Formula  System  Theory  Remark  Quadrupole coupling C_Q of ¹⁷O [MHz]  Field-gradient asymmetry η
InGaZnO4 in the amorphous phase  O atom (bonded to 2 In and 1 Ga; to 2 In and 2 Ga without the defect; 3.50 Å from the defect) at interstitial H (charge +1; as a hydroxyl; nearest metals Zn at 2.3 Å, Zn at 2.4 Å, Zn at 2.5 Å, In at 2.5 Å and In at 2.7 Å)  r2SCAN  such values missed their lab check; a learned potential made the glass  3.44  0.39